[r2SCAN+rVV10 shifted to the HSE06 gap] K4LaSe8Tb3 (R-3m): n(E ⊥ c) at 589 nm = 2.49, RI at 589 nm (along c) = 2.31
[r2SCAN] Bi2Zr7 (P-62m): 400–700 nm absorption cross section per volume of a sphere in water in the small-particle limit = 14 μm²/μm³, 700–1350 nm absorption cross section per volume of a sphere in water in the small-particle limit = 4.1 μm²/μm³
[r2SCAN] In2NiZr (Cmcm): Vzz(Zr) = -3.49 ×10²¹ V/m², Zr-site field-gradient asymmetry parameter = 0.90, abs(CQ) for Zr = 14.8 MHz, highest pure quadrupole resonance frequency of zirconium = 3.99 MHz, Vzz(Ni) = -2.61 ×10²¹ V/m², Ni-site field-gradient asymmetry parameter = 0.97
[r2SCAN] AuBiGd2O6 (P-1): effective hole mass at 4 degrees from the direction perpendicular to the a–c plane = 0.68 m0, hole effective mass mh* at 8° to the [10−1] axis = 3.5 m0, hole effective mass mh* at 28° to the [101] axis = 8.3 m0
[r2SCAN+rVV10] Cs5Pb2S4 (C2/m): unscreened free-carrier plasma energy ħω_p = 1.44 eV, minimum unscreened plasma energy over polarizations = 0.08 eV, lowest bulk plasmon energy = 1.05 eV, interband threshold energy Eib = 2.27 eV, spectral width of the transmission window above the plasmon = 1.23 eV, opaque-surface solar absorptance α_sol = 79 %
[r2SCAN] tristrontium tellurate (P21/c): b-axis electron effective mass = 0.47 m0, electron effective mass at 13° from the a axis = 0.51 m0, electron effective mass at 13° from the normal to the ab plane = 0.53 m0
[r2SCAN+rVV10] Bi4AuTe7 (P-3m1): mean atoms-in-molecules (AIM) basin volume for Bi = 27.1 Å3, mean atoms-in-molecules (AIM) basin volume for Au = 23.4 Å3, mean atoms-in-molecules (AIM) basin volume for Te = 37.3 Å3
[r2SCAN+rVV10] uranium monoantimonide (R-3m): saturation magnetisation μ_0M_s = 0.55 T, spin polarisation at the Fermi level = 41 %